{"formula": "LiBaMnO3", "sg": "Cmcm", "xc": "r2SCAN with spin–orbit coupling", "orbital moments (spins along a, Mn) [μB]": -0.001}
{"formula": "tetragonal Na5TlF8", "sg": "I-4, No. 82", "xc": "r2SCAN meta-GGA", "rms displacement along one axis at 0 K (Na) [Å]": 0.069, "rms displacement along one axis at 0 K (Tl) [Å]": 0.032, "rms displacement along one axis at 0 K (F) [Å]": 0.066}
{"formula": "YFe3Al9", "sg": "C2/m", "xc": "r2SCAN with spin–orbit coupling", "orbital moments (spins along b, Y) [μB]": -0.005, "orbital moments (spins along [0.96 0 1], Y) [μB]": -0.009}
{"formula": "yttrium carbodiimide (Y2(CN2)3)", "sg": "R-3c, No. 167", "case": "substitutional manganese impurity at the yttrium site, in equilibrium with the competing phases the host would decompose into", "xc": "r2SCAN with HSE06 band edges", "formation energy with Fermi level at valence band top (charge +1) [eV]": 1.17}
{"formula": "diamond cubic Si", "sg": "Fd-3m", "case": "Sr on Si's site", "xc": "HSE06 hybrid DFT", "transition level above valence band (+1/0) [eV]": 0.43, "transition level below conduction band (+1/0) [eV]": 0.72, "transition level above valence band (0/-1) [eV]": 0.65, "transition level below conduction band (0/-1) [eV]": 0.50, "observed": "Si (Fd-3m): defect level below the conduction band 0.62 eV (for Sr, donor), defect level below the conduction band 0.28 eV (for Sr, donor)"}
{"formula": "tetragonal dibarium magnesium disilicate", "case": "hole transport", "xc": "r2SCAN with spin–orbit coupling", "remark": "The holes are so heavy that they may hop rather than move in bands, which the calculation assumes", "highest power factor over relaxation time (600 K) [×10¹⁰ W/(m K² s)]": 11, "highest power factor over relaxation time (900 K) [×10¹⁰ W/(m K² s)]": 11}
{"formula": "triclinic CaBi6V4O20", "sg": "P-1, No. 2", "case": "vanadium vacancy (Vac(V)), 2i, frac. coords. 0.06 0.27 0.76, growth conditions minimizing the defect's E_form", "xc": "r2SCAN with HSE06 band edges", "formation energy with Fermi level at valence band top (charge +3) [eV]": 0.91}
{"formula": "orthorhombic Sc2Co3Ga4", "sg": "Fmmm, No. 69", "xc": "r2SCAN with spin–orbit coupling", "orbital moments (spins along a, Sc) [μB]": -0.010, "orbital moments (spins along a, Ga) [μB]": -0.001, "orbital moments (spins along b, Sc) [μB]": -0.010, "orbital moments (spins along b, Ga) [μB]": -0.002}
{"formula": "triclinic C20H28AuS6", "sg": "P-1, No. 2", "case": "197Au Mössbauer spectroscopy", "xc": "r2SCAN+rVV10", "quadrupole splitting (Au) [mm/s]": 1.64, "field gradient Vzz (Au) [×10²¹ V/m²]": 14.6, "field gradient's asymmetry (Au)": 0.60}
{"formula": "Ba2NpVO6", "sg": "Fm-3m", "xc": "r2SCAN shifted to the HSE06 gap", "direct absorption at 589 nm [per μm]": 12}
{"formula": "hexagonal Zr7Pt3", "sg": "P6_3mc, No. 186", "xc": "r2SCAN meta-GGA", "field gradient Vzz (Pt) [×10²¹ V/m²]": 40.4, "field gradient's asymmetry (Pt)": 0.10}
{"formula": "monoclinic RbGaCr2O8", "sg": "C2/m, No. 12", "case": "at T = 300 K", "xc": "r2SCAN meta-GGA", "lattice thermal conductivity [W/(m K)]": 1.4, "isotopically pure lattice thermal conductivity [W/(m K)]": 1.4, "lattice thermal conductivity in 100 nm grains [W/(m K)]": 1.3, "lattice thermal diffusivity [mm²/s]": 0.73, "heat capacity weighted anharmonic linewidth percent of frequency": 3.6}
{"formula": "orthorhombic Mn3FeN", "sg": "Cmmm, No. 65", "xc": "r2SCAN with spin–orbit coupling", "orbital moments (spins along a, Fe) [μB]": 0.051, "orbital moments (spins along b, Fe) [μB]": 0.051}
{"formula": "orthorhombic Ca2Ir2Al", "sg": "Immm, No. 71", "xc": "r2SCAN meta-GGA", "field gradient Vzz (Ir) [×10²¹ V/m²]": -34.5, "field gradient's asymmetry (Ir)": 0.27}
{"formula": "LaNi4Ir", "sg": "Cmmm", "xc": "r2SCAN meta-GGA", "quadrupole coupling size (Ir) [MHz]": 487, "highest NQR line (Ir) [MHz]": 267}
{"formula": "tetragonal Li2MgPaS4", "sg": "I-4m2, No. 119", "xc": "HSE06 hybrid DFT", "calculated band gap [eV]": 1.71}
{"formula": "rhombohedral La12RhIr6", "sg": "R-3, No. 148", "xc": "r2SCAN meta-GGA", "field gradient Vzz (Ir) [×10²¹ V/m²]": -23.4, "field gradient's asymmetry (Ir)": 0.52, "quadrupole coupling size (Ir) [MHz]": 462, "highest NQR line (Ir) [MHz]": 241}
{"formula": "tetragonal Ti3VMn2", "sg": "P4/mmm, No. 123", "xc": "r2SCAN meta-GGA", "energy of formation [eV per atom]": -0.06}
{"formula": "molybdenite (molybdenum(IV) sulfide)", "sg": "P6_3/mmc, No. 194", "case": "As interstitial (As(i))", "xc": "HSE06 hybrid DFT", "remark": "further charges may be stable", "transition level below conduction band (+2/+1) [eV]": 0.92, "transition level above valence band (+1/-1) [eV]": 0.53}
{"formula": "trigonal Ni2Cu", "sg": "P-3m1, No. 164", "xc": "r2SCAN meta-GGA", "bulk modulus [GPa]": 197}
{"formula": "SrTiO3", "sg": "Imma", "case": "Ti on Sr's site", "xc": "r2SCAN with HSE06 band edges", "remark": "further charges may be stable; By its imaginary polar vibration the perfect crystal would distort at 0 K, and these numbers are for the undistorted form", "transition level below conduction band (+2/+1) [eV]": 0.70}
{"formula": "tetragonal Cu4CoS4", "sg": "I-42m, No. 121", "xc": "r2SCAN with spin–orbit coupling", "orbital moments (spins along [0 1 −0.48], Co) [μB]": 0.085}
{"formula": "orthorhombic VIr", "sg": "Cmcm, No. 63", "xc": "r2SCAN meta-GGA", "field gradient Vzz (Ir) [×10²¹ V/m²]": 5.86, "field gradient's asymmetry (Ir)": 0.30, "quadrupole coupling size (Ir) [MHz]": 116, "highest NQR line (Ir) [MHz]": 58.6}
{"formula": "monoclinic aluminium niobate", "case": "W replacing Nb (W(Nb)), optimal growth conditions for forming the defect", "xc": "r2SCAN with HSE06 band edges", "remark": "further charges may be stable", "formation energy with Fermi level at valence band top (charge +1) [eV]": -3.38, "formation energy with Fermi level at valence band top (charge 0) [eV]": 0.82}